Computed values

| Crystal | Space group | Case | Functional | Net magnetic moment [μB per atom] |
|---|---|---|---|---|
| Fe₂As (001) | P4/nmm, no. 129 | 17.3 Å thick film | r2SCAN | 1.65 |